Computed values

Sn2Re2S7Se [P3m1]; DFT (r2SCAN) (remark: doubtful: it includes the strain energy of another functional's geometry); formation energy: -0.17 eV/atom
GeSiS₂Se₂ [C2, #5]; DFT-PBEsol; formation energy: -0.39 eV/atom
Ru₂GeSi [Pmn2₁, #31]; PET-OMat-S (machine-learned potential); formation energy: -0.38 eV/atom
hafnium titanium carbide (HfTi₆C₇) [R3̄m, #166]; DFT (r2SCAN) (remark: doubtful: it includes the strain energy of another functional's geometry); formation energy: -1.03 eV/atom